Calculated properties

| Formula | Space group | Theory | Remark | E_form [eV atom⁻¹] |
|---|---|---|---|---|
| Cs3KAu2P2 | Pm | DFT-r2SCAN | - | -0.57 |
| Ta3W2Nb | #35 | MACE-MPA-0 (machine-learned potential) | - | -0.02 |
| Sn6S5Se | #164 | r2SCAN+SOC | - | -0.40 |
| WS3 | Pmma | AM05 | doubtful: it includes the strain energy of another functional's geometry | -0.02 |